Computed values

Compound & Space group & Theory & Magnitude of the Zn quadrupole coupling constant [MHz] & Highest-frequency Zn NQR line [MHz] & V$_{zz}$(In) [×10²¹ V/m²] & EFG asymmetry (In) & Magnitude of the In quadrupole coupling constant [MHz] & Highest-frequency In NQR line [MHz] \\
\hline
InZnCa$_{2}$ & P4/mmm & r2SCAN meta-GGA & 5.90 & 1.77 & -9.81 & 0.00 & 183 & 30.5 \\